C8H8N4O2 (space group P21/c), at 0.5 GPa by HSE06+D3 → calculated band gap 5.60 eV
RbCoC<sub>4</sub>O<sub>4</sub> (space group I-4, #82) by DD-PBE0 → calculated band gap 6.66 eV